DFT results

When butylamine adsorbed on bare Mo(110) (1.12 nm² cell) is calculated with r2SCAN+rVV10, the shortest distance from the molecule's N to the surface's Mo is 2.30 Å and the net Bader charge of the adsorbed molecule is -0.02 e.